crystal; symmetry; functional; remark; formation energy [eV per atom]
TiVO3; R3c; PBE+rVV10L; doubtful: it includes the strain energy of another functional's geometry; -2.72
half-Heusler PtHfGe; -; DFT-PBEsol; -; -0.98